Computed values

When Mo3S7SeV (space group P3m1) (at the lattice parameters of TaMo3S7Se) is calculated with HSE06+D3(BJ), the largest on-site spin moment is 1.059 Bohr magnetons. When PtS6TiV (space group Cm) ((010) in-plane biaxial strain of -2%) is calculated with DFT-LDA, the largest on-site spin moment is 0.836 Bohr magnetons, the strain energy per atom is 5.421 meV atom⁻¹ and the avg. in-plane stress (+ = tension) is -2.687 GPa. As measured, Br3CsMn (P63/mmc) has an ordered moment of 3.5 μB (CsNiCl3 type, for Mn, 4.5 K). When Br3CsMn (space group P63/mmc) is calculated with HSE06 hybrid DFT (remark: not the ground state), the largest on-site spin moment is 4.618 Bohr magnetons. We ran HSE06 hybrid DFT on FeInO4 (space group P21/c) and found that its largest on-site spin moment is 2.945 Bohr magnetons.